Calculated properties

Task: estimate the PBEsol+DMFT result for Mn3Cu9La2P7 in P-6 (remark: not the ground state).
Answer: largest long-lived d-shell local moment in the paramagnetic state 3.703 Bohr magnetons and maximum short-time (τ = 0) d-shell moment 3.818 Bohr magnetons

Q: What does PBEsol+DMFT give for a (11-20)-oriented NiMnF6 surface in R-3 (12.4 Å thick film)?
A: The largest long-lived d-shell local moment in the paramagnetic state is 2.956 Bohr magnetons and the maximum short-time (τ = 0) d-shell moment is 3.078 Bohr magnetons.

Task: estimate the PBEsol+DMFT result for Ni2Ti in Fmmm.
Answer: largest long-lived d-shell local moment in the paramagnetic state 0.114 Bohr magnetons, maximum short-time (τ = 0) d-shell moment 1.615 Bohr magnetons and mass enhancement factor 1.314

Q: What does PBEsol+DMFT give for the (110) surface of VMn2Ga in Fm-3m (8.1 Å film)?
A: The largest long-lived d-shell local moment in the paramagnetic state is 3.318 Bohr magnetons and the maximum short-time (τ = 0) d-shell moment is 3.523 Bohr magnetons.

Q: What does PBEsol+DMFT give for a Nb_Ta center in VWTa2S8 in P-6m2 (site fraction 1/6)?
A: The largest long-lived d-shell local moment in the paramagnetic state is 0.543 Bohr magnetons and the maximum short-time (τ = 0) d-shell moment is 1.824 Bohr magnetons.

Task: estimate the PBEsol+DMFT result for the (001) surface of TiCuSb in I4/mmm (13.4 Å film).
Answer: largest long-lived d-shell local moment in the paramagnetic state 0.429 Bohr magnetons, maximum short-time (τ = 0) d-shell moment 1.709 Bohr magnetons and mass enhancement factor 1.329

Task: estimate the PBEsol+DMFT result for alpha-copper(II) orthovanadate in P-1.
Answer: largest long-lived d-shell local moment in the paramagnetic state 0.839 Bohr magnetons and maximum short-time (τ = 0) d-shell moment 0.942 Bohr magnetons

Q: What does PBEsol+DMFT give for Sn4Ni3Pt2 in P3m1?
A: The largest long-lived d-shell local moment in the paramagnetic state is 0.063 Bohr magnetons and the maximum short-time (τ = 0) d-shell moment is 0.983 Bohr magnetons.

Task: estimate the PBEsol+DMFT result for a v_O^{0} center (site 2 of 3) in SnMn4O8 in C2/m (26-atom supercell) (remark: not the ground state).
Answer: largest long-lived d-shell local moment in the paramagnetic state 4.836 Bohr magnetons and maximum short-time (τ = 0) d-shell moment 4.852 Bohr magnetons

Task: estimate the PBEsol+DMFT result for Ga3FeMg2 in Cmcm.
Answer: largest long-lived d-shell local moment in the paramagnetic state 0.764 Bohr magnetons, maximum short-time (τ = 0) d-shell moment 1.866 Bohr magnetons and mass enhancement factor 1.728

Task: estimate the PBEsol+DMFT result for a Pd_In center in rocksalt indium phosphide (site fraction 1/16).
Answer: largest long-lived d-shell local moment in the paramagnetic state 0.017 Bohr magnetons and maximum short-time (τ = 0) d-shell moment 0.874 Bohr magnetons

Q: What does PBEsol+DMFT give for HfFeCo4 in F-43m?
A: The largest long-lived d-shell local moment in the paramagnetic state is 2.589 Bohr magnetons and the maximum short-time (τ = 0) d-shell moment is 2.787 Bohr magnetons.

Q: What does PBEsol+DMFT give for AuPd2Cr in P4/mmm?
A: The largest long-lived d-shell local moment in the paramagnetic state is 4.302 Bohr magnetons and the maximum short-time (τ = 0) d-shell moment is 4.395 Bohr magnetons.

Q: What does PBEsol+DMFT give for the (110) face of iron(II) fluoride (FeF2) in C2/m (6.5 Å thick film) (remark: not the ground state)?
A: The largest long-lived d-shell local moment in the paramagnetic state is 3.912 Bohr magnetons and the maximum short-time (τ = 0) d-shell moment is 3.927 Bohr magnetons.

Q: What does PBEsol+DMFT give for Al6Mn in Cmcm?
A: The largest long-lived d-shell local moment in the paramagnetic state is 0.209 Bohr magnetons and the maximum short-time (τ = 0) d-shell moment is 1.889 Bohr magnetons.

Q: What does PBEsol+DMFT give for a v_Cr^{0} center in Fe3CrNb2 in R-3m (24-atom supercell)?
A: The largest long-lived d-shell local moment in the paramagnetic state is 0.680 Bohr magnetons and the maximum short-time (τ = 0) d-shell moment is 2.028 Bohr magnetons.